When AlCl3 adsorbed on Al/Ni-terminated NiAl(110) precovered with 3.0 Me-amd per nm² (1.64 nm² cell, Me-amd: N,N'-dimethylacetamidinate) is calculated with optB88-vdW//rev-vdW-DF2 (remark: the same calculation in rev-vdW-DF2 missed its lab check on clean surfaces; the clean surface's cell may differ in width), the ΔΔE_ads vs. clean surface (positive = weaker binding) is 0.82 eV.
We ran HSE06 hybrid DFT on Ga-site Na (Na_{Ga}) in cubic gallium monoarsenide (ground-state structure at each charge state q) and found that its Ω_rel for q = -1 with E_F at the valence-band maximum is 13.2 Å^3, its ΔV_rel (q = -1, E_F = E_C) is -5.5 Å^3, its change in formation energy per unit tensile biaxial strain in the (001) plane for charge state -1 with the Fermi level at the valence band maximum is -69 meV/%, its rate of change of the formation energy with uniaxial-stress tensile strain along [110], q = -1, Fermi energy at the valence band edge, lowest value over orientations is -42 meV/% and its maximum strain derivative of the defect formation energy over orientations, uniaxial tension along [110], charge state -1, Fermi level at the VBM is -25 meV/%.
When Ca on Al's site next to Hf on Al's site in alpha-Al2O3 in R-3c (charge -1, spin 1/2, about C3 symmetry, nucleus: Hf with 6 O at 2.06 to 2.13 Å, part of the defect and with the most spin) is calculated with PBEsol on HSE06 geometries, the N↑ − N↓ in the atom's Voronoi cell is 0.526 electrons.
We ran ωB97M-V/SMD//B3LYP-D4 on the aqueous cleavage of the Si-Si bond of Si(OH)-Si at a corner of a ten-atom cage cut from silicon and capped with H, as on a (111) face (a cluster model of silicon) by water (helped by H3PO4) (microsolvated by 3 extra waters, 1 mol/L etchant, associative route) (remark: this method missed its lab check; in ωB97M-V/SMD it lies below a neighboring minimum, so is no barrier from that side) and found that its ΔG(TS3, 2 H transfers) vs. separated reactants at 25 °C is 100.0 kJ mol⁻¹.